Simulation summary

compound; case; method; remark; E_ads before reaction (negative = bound) [eV]; E_rxn (non-interacting reactants to non-interacting products) [eV]
hydroxylated α-cristobalite SiO2(101) (single silanols, 4.9 OH/nm²); "reaction O-SiMe(NMe2)2* + H2O → O-SiMe(NMe2)(OH)* + HNMe2 (co-reactant's ligand exchange; following O-H* + SiMe(NMe2)3 → O-SiMe(NMe2)2* + HNMe2; the grafted Si is bonded to one O of the surface), A_cell = 1.63 nm²"; HSE06-D3(BJ)//r2SCAN+rVV10 with a CCSD(T) cluster correction; not checked against measurements; -0.72; -0.17